Computed values

Formula & Symmetry & System & Functional & Remark & Result \\
\hline
ScV$_{3}$Ir$_{12}$ & Im$\bar{3}$m & - & SOGGA & - & density of states within about 0.4 eV of the Fermi level 0.622 states/eV per atom; energy of mixing from VIr3 and ScIr3 in the Pm-3m structure -20.51 meV/atom \\
SrPdGe$_{3}$ & Fmm2 & - & TPSS & - & density of states within about 0.4 eV of the Fermi level 0.338 states/eV per atom \\
Y$_{3}$MoC$_{3}$ & Cmcm & neutral Y on the Mo site ($\mathrm{Y_{Mo}}$), cell size N$_{atoms}$ = 28 & LDA & - & density of states within about 0.4 eV of the Fermi level 0.391 states/eV per atom \\
D019 Fe$_{3}$Ga & - & Cu-for-Fe substitution ($\mathrm{Cu_{Fe}}$), substituted fraction x = 1/18 & r2SCAN & - & density of states within about 0.4 eV of the Fermi level 0.582 states/eV per atom; spin polarisation near the Fermi level -41.06 %; net spin moment of the cell 42.95 μB; largest spin moment on one atom 2.716 μB \\
BaNb$_{7}$O$_{9}$ & P4/mmm & Ag-for-Nb substitution ($\mathrm{Ag_{Nb}}$) (site 3 of 3), 14.3% Ag-doped & HSE06 & - & density of states within about 0.4 eV of the Fermi level 0.166 states/eV per atom \\
VWSn & I4/mmm & Ti substituting for V, 1 in 10 & PBEsol & - & density of states within about 0.4 eV of the Fermi level 0.854 states/eV per atom \\
Sc$_{8}$GeAs$_{5}$ & I$\bar{4}$ & - & r2SCAN+rVV10 & - & density of states within about 0.4 eV of the Fermi level 0.849 states/eV per atom \\
TiSiGe & Pm & - & rSCAN & doubtful: the average over energy may be far from the value at the Fermi level itself, and can even change the other way & density of states within about 0.4 eV of the Fermi level 0.297 states/eV per atom \\
Co$_{5}$Ni$_{3}$Cu$_{2}$ & Pm & neutral Ni on the Cu site ($\mathrm{Ni_{Cu}}$) (next to 8 Co, 2 Cu and 2 Ni), cell size N$_{atoms}$ = 40 & r2SCAN & - & density of states within about 0.4 eV of the Fermi level 0.897 states/eV per atom; spin polarisation near the Fermi level -70.11 %; net spin moment of the cell 46.47 μB; largest spin moment on one atom 2.006 μB \\
TiCo$_{4}$Al$_{3}$ & I4/mmm & - & PBEsol+SOC & - & density of states within about 0.4 eV of the Fermi level 0.597 states/eV per atom; largest spin moment on one atom 0.284 μB; largest orbital moment on one atom, in size 0.007 μB \\
Ca$_{2}$LaAg$_{2}$Al$_{7}$ & R$\bar{3}$m & - & HSE06 & - & density of states within about 0.4 eV of the Fermi level 0.310 states/eV per atom \\
MnFeCo$_{2}$Ni$_{4}$ & P$\bar{4}$m2 & Cu-for-Mn substitution ($\mathrm{Cu_{Mn}}$), substituted fraction x = 1/4 & r2SCAN & - & density of states within about 0.4 eV of the Fermi level 0.699 states/eV per atom; spin polarisation near the Fermi level -56.10 %; net spin moment of the cell 47.24 μB; largest spin moment on one atom 3.565 μB \\
La$_{3}$Al$_{4}$Ge$_{2}$ & C2/m & Bi-for-Ge substitution ($\mathrm{Bi_{Ge}}$), substituted fraction x = 1/6 & r2SCAN+SOC & - & density of states within about 0.4 eV of the Fermi level 0.337 states/eV per atom \\
CaNi$_{4}$Al$_{8}$ & C2/m & neutral Al vacancy defect ($\mathrm{Vac_{Al}}$) (10-fold site), cell size N$_{atoms}$ = 26 & HSE06 & - & density of states within about 0.4 eV of the Fermi level 0.315 states/eV per atom \\
Sr$_{2}$Pt$_{3}$AgGe$_{4}$ & C222 & Si-for-Ge substitution ($\mathrm{Si_{Ge}}$) (site 3 of 3), substituted fraction x = 1/12 & r2SCAN & - & density of states within about 0.4 eV of the Fermi level 0.424 states/eV per atom \\
HfTaNi6 & P-6m2 & neutral Ni vacancy (site 2 of 2), 24-atom cell & PBEsol & - & density of states within about 0.4 eV of the Fermi level 0.503 states/eV per atom \\
Ta$_{2}$NbNi$_{3}$Al$_{6}$ & Cm & neutral Nb on the Al site ($\mathrm{Nb_{Al}}$) (site 3 of 6), cell size N$_{atoms}$ = 36 & vdW-DF2 & - & density of states within about 0.4 eV of the Fermi level 0.656 states/eV per atom \\
Ta$_{5}$WMo$_{6}$ & Immm & neutral W on the Ta site ($\mathrm{W_{Ta}}$) (site 3 of 3), cell size N$_{atoms}$ = 24 & PBEsol & - & density of states within about 0.4 eV of the Fermi level 0.557 states/eV per atom \\
Au$_{6}$CuInSn$_{8}$ & P$\bar{3}$m1 & - & r2SCAN+SOC & doubtful & density of states within about 0.4 eV of the Fermi level 0.330 states/eV per atom \\
Sc$_{2}$TiGa$_{9}$ & P4/mmm & Al-for-Ga substitution ($\mathrm{Al_{Ga}}$) (site 4 of 4), substituted fraction x = 1/18 & PBEsol & - & density of states within about 0.4 eV of the Fermi level 0.397 states/eV per atom \\
CaNi2Zn3 & P6/mmm & Sn substituting for Zn (site 1 of 2), 11.1% Sn & HSE12s & - & density of states within about 0.4 eV of the Fermi level 0.406 states/eV per atom \\
Zr$_{5}$IrGa$_{2}$ & I4/mmm & - & r2SCAN+rVV10 & - & density of states within about 0.4 eV of the Fermi level 0.802 states/eV per atom \\
HfNi$_{12}$Al$_{3}$ & P4/mmm & - & r2SCAN & - & density of states within about 0.4 eV of the Fermi level 0.573 states/eV per atom; spin polarisation near the Fermi level -46.11 %; largest spin moment on one atom 0.360 μB \\
Sr$_{3}$Pt$_{7}$Au$_{2}$ & C2/m & In-for-Au substitution ($\mathrm{In_{Au}}$), substituted fraction x = 1/6 & BEEF-vdW & - & density of states within about 0.4 eV of the Fermi level 0.513 states/eV per atom \\